PtNiZn3 in C2/c
functional: LDA
remark: doubtful: it includes the strain energy of another functional's geometry
ΔH_f: -0.35 eV per atom

monoclinic RuAsTe in P2_1/c
functional: optB88-vdW
remark: doubtful: it includes the strain energy of another functional's geometry
ΔH_f: -0.27 eV per atom

monoclinic Nb6AlMg2C3 in Cm
functional: vdW-DF3-opt2
ΔH_f: -0.41 eV per atom

Cs2CaCl4 in I4/mmm
functional: r²SCAN
ΔH_f: -2.51 eV per atom

tetragonal PtTi2Si2 in P4/mbm
functional: r2SCAN+SOC
ΔH_f: -0.94 eV per atom

monoclinic Sr3Ba3S2Te2Se2 in P2/m
functional: PBEsol
ΔH_f: -1.92 eV per atom

monoclinic HgCu2Rh3Mg15 in C2/m
functional: HSE06
ΔH_f: -0.23 eV per atom

orthorhombic Sc3SeS2 in Immm
functional: r²SCAN
ΔH_f: -2.03 eV per atom

monoclinic PdBaO3 in C2/m
functional: SCAN+rVV10
remark: doubtful: it includes the strain energy of another functional's geometry
ΔH_f: -1.80 eV per atom

orthorhombic Sc8C2Bi3Pb in Amm2
functional: PET-OMat-S (machine-learned potential)
ΔH_f: -0.69 eV per atom

monoclinic HgCu2SiTeS3 in Cm
functional: vdW-DF2
ΔH_f: -0.34 eV per atom

tetragonal Ga3ZnIr4Ca2 in P-4m2
functional: MACE-MPA-0 (machine-learned potential)
ΔH_f: -0.52 eV per atom

tetragonal Pb3BaSeS3 in I4/mmm
functional: r²SCAN
ΔH_f: -1.09 eV per atom

orthorhombic Mo6W3NbTa2 in Immm
functional: PET-OMat-S (machine-learned potential)
ΔH_f: -0.12 eV per atom

trigonal LiRbTeCl6 in P312
functional: PET-OMat-S (machine-learned potential)
ΔH_f: -1.40 eV per atom

monoclinic Pt3Se4Te2 in Cm, two-dimensional structure, thickness 1 layer
functional: r2SCAN+D3(BJ)-ATM
ΔH_f: -0.34 eV per atom